NbPo2H (R3m), sheet, 1 layer by HSE06+D3 -> calculated E_g 1.5 eV
LaSb, slab cut parallel to the (110) plane, thickness: approx. 15 Å by vdW-DF3-opt2 -> calculated E_g 0.0 eV
CuHf₄Rh (P4/mmm, #123) by HSE06 -> calculated E_g 0.0 eV
Ge₂Ta₃ (P4/mbm, #127), (100) surface plane, 6.8 Å thin film by HSE06 -> calculated E_g 0.0 eV